Computed values

At the PBEsol level, a (11-20) slab of CoS6Ti3 [R-3, No. 148] (thickness t = 5.7 Å) shows a surface energy γ of 0.85 J/m².
At the HSE06 level, a (010) slab of Be2Se3Zn [Cc, No. 9] (thickness t = 11.3 Å) shows a surface energy γ of 0.44 J/m².
At the HSE03 level, a (010) slab of ordered Sc0.25In0.25Ga0.5N [C2/m, No. 12] (thickness t = 6.3 Å) shows a theoretical direct band gap of 0.943 eV.
At the rVV10 level, Co3NiSSe7 [Cm, No. 8] shows a formation enthalpy of -0.29 eV atom⁻¹.